Calculated properties

RbLiSeF6 in P312, trigonal by DFT (r2SCAN) -> Rb 4p orbital occupancy per atom 6.0, occupied Rb 4p band centre relative to the VBM -8.15 eV, Se 4p orbital occupancy per atom 1.7, occupied Se 4p band centre relative to the VBM -6.20 eV, F 2p orbital occupancy per atom 5.5, occupied F 2p band centre relative to the VBM -3.26 eV
K3CeDy3Se8 in R-3m, rhombohedral by r2SCAN+rVV10 (remark: 4f levels left out) -> E_above_hull 33 meV per atom, ρ 5.02 g/cm³
Dion–Jacobson layered perovskite RbPb2Nb3O10 by r2SCAN shifted to the HSE06 gap -> RI at 589 nm (polarization ⊥ c) 2.31, c-axis refractive index at 589 nm 2.29
BiCuW2O8 in P-1 by DFT (r2SCAN) -> hole effective mass mh* at 17° from [010] 2.8 mₑ, hole eff. mass (16° from bc-plane normal) 4.5 mₑ, effective hole mass along a direction tilted 8° from the normal to the a–b plane 26 mₑ